First-principles data

Calculations on the rhombohedral VSi15N32 (02-21) surface in R-3 with r²SCAN (remark: may be polar) yield a surface energy per unit area of 2.20 J/m². Calculations on the (10-11) surface of Hf2S in P63/mmc with r²SCAN yield a surface energy per unit area of 1.91 J/m². Calculations on interstitial Cl in Pt3Sn2Sb4 in Pm with r²SCAN yield a volume occupied by a single inserted Cl atom of 23.1 Å^3 and a difference in total cell magnetic moment (with minus without one interstitial Cl atom) of 0.00 μB. With r²SCAN, we obtain for the tetragonal Mg2HgCdS4 (110) surface in I-42m a surface energy per unit area of 0.51 J/m².